Calculated properties

compound, case, method, remark, result
otherwise H-terminated Si(001)-2×1, "band of the Si-Cl stretch of Cl bonded to Si (mixed with the motion of the slab's own bonds; one mode per cell) at the reacting site after the step BCl3(g) → BCl2* + Cl* (at the two atoms of one dimer (bare Si and bare Si)), cell area 2.4 nm²", DFT-PBEsol, "not checked against measurements; the product may have lower forms; rough, from few k-points", "infrared band strength per cell, summed over the two in-plane axes 17 km/mol"
hydroxylated (101) face of α-cristobalite SiO2 with 4.9 OH nm⁻² present as single silanols, "band of the antisymmetric deformation of CH3 bonded to Si (4 modes per cell) at the reacting site after the step O-H* + SiMe2(NMe2)2 → O-SiMe2(NMe2)* + HNMe2, cell area 1.6 nm²", DFT-PBEsol, "not checked against measurements; the product may have lower forms; rough, from few k-points", "infrared band strength per cell, summed over the two in-plane axes 15 km/mol"
Ge(100)-(2×1):H with one H bonded to each Ge of every dimer, "band of the antisymmetric C-H stretch of CH3 bonded to N (6 modes per cell) at the reacting site after the step Ge-H* + Hf(NEtMe)4 → Ge-Hf(NEtMe)3* + HNEtMe, cell area 1.3 nm²", rev-vdW-DF2, not checked against measurements; the product may have lower forms, IIR per cell (E ⊥ surface) 26 km/mol
"β-Si3N4(0001) (NH2: 6.0 nm⁻², NH: 6.0 nm⁻²)", "band of the symmetric C-H stretch of CH3 bonded to N (mixed with the C-H stretch of CH3 bonded to N; 2 modes per cell) at the reacting site after the step N-H* + HfCp(NMe2)3 → N-Hf(C5H5)(NMe2)2* + HNMe2, cell area 1.5 nm²", r2SCAN+rVV10, not checked against measurements; the product may have lower forms, IIR per cell (E ⊥ surface) 120 km/mol
"AlN(10-10), with one NH2 on each top Al and one H on each top N", "band of the wag of NH2 bonded to Al (mixed with the torsion of NH2 bonded to Al; 5 modes per cell) at the reacting site before the step N-H* + HfCl4 → N-HfCl3* + HCl, 0.9 nm² cell", rev-vdW-DF2, "not checked against measurements; less sure, as it couples to atoms that were held", IIR per cell (E ⊥ surface) 0.4 km/mol
hydroxylated (-111) face of monoclinic-phase HfO2 with singly coordinated OH at 2.3 nm⁻² and bridging OH at 2.3 nm⁻², "band of the rock of CH3 bonded to Si (mixed with the antisymmetric Si-C stretch of CH3 bonded to Si; the 3rd highest in wavenumber of 3 such; 3 modes per cell) at the reacting site after the step O-H* + SiMe3Cl → O-SiMe3* + HCl, cell area 1.3 nm²", rev-vdW-DF2, not checked against measurements; the product may have lower forms, IIR per cell (E ⊥ surface) 0.6 km/mol
hydroxylated w-ZnO(0001) with a bridging OH density of 5.6 nm⁻², "band of the Mo-O stretch of O bonded to Mo (one mode per cell) at the reacting site after the step O-H* + MoO2Cl2 → O-MoO2Cl* + HCl, cell area 1.1 nm²", DFT-PBEsol, "not checked against measurements; the slab has an unscreened polarization field; the product may have lower forms; rough, from few k-points", "infrared band strength per cell, summed over the two in-plane axes 0.2 km/mol"
otherwise H-covered 3C-SiC(001)-2×1, "band of the bend of SiH bonded to two C and Si (the higher in wavenumber of 2 such; one mode per cell) at the reacting site after the step C2H2(g) → C2H2* (at the two atoms of one dimer (bare Si and bare Si)), 1.5 nm² cell", DFT-PBEsol, "not checked against measurements; the product may have lower forms; less sure, as it couples to atoms that were held; rough, from few k-points", "infrared band strength per cell, summed over the two in-plane axes 4.5 km/mol"